{"compound": "Cu4NiO5", "space_group": "C2/c", "method": "r²SCAN+U", "mean atomic volume [A^3/atom]": 9.9}